Calculations on C18H4Cl4As4S4 (P-1, No. 2) (uniaxial strain ε = +3% along [001]) with r2SCAN+D3(BJ) yield a me* of 2.15 m_0. With MACE-MPA-0 (machine-learned potential), we obtain for Ti2WFe3 (P4/mmm) a B0 of 179 GPa. With r2SCAN, we obtain for kesterite ZnAg2SiS4 an elastic stiffness coefficient c33 of 79.22 GPa, an elastic stiffness coefficient c44 of 24.75 GPa, a Hill-averaged Poisson ratio of 0.365, a polycrystalline longitudinal sound velocity of 4.686 km s⁻¹, an aggregate shear-wave velocity VS of 2.159 km s⁻¹ and a Debye characteristic temperature from elastic data of 263.3 K. With LAK, we obtain for Sn2GeSiP4 (I-4, No. 82) a DOS within ~0.2 eV of EF of 0.121 states/eV per atom. Calculations on Cu3BeS4 (P-43m, No. 215) with HSE03+SOC yield a DOS within ~0.2 eV of EF of 0.386 states/eV per atom, a VRH shear modulus G of 32.78 GPa, a Young's modulus E in the Hill approximation of 87.30 GPa, an elastic stiffness coefficient c11 of 120.6 GPa, an elastic stiffness coefficient c12 of 69.25 GPa and an elastic stiffness coefficient c44 of 38.59 GPa. Calculations on PbH4 (C2/c, No. 15) (P = 2 GPa) with evGW@r2SCAN yield a computed electronic band gap of 6.5 eV. With MEAM (force field), we obtain for CuCo5 (Cmmm) (+0.75% biaxial strain in the (100) plane) a volume per atom of 11 Å³ per atom. With PBEsol, we obtain for CsPdO6Cl (P312) a B0 of 62 GPa.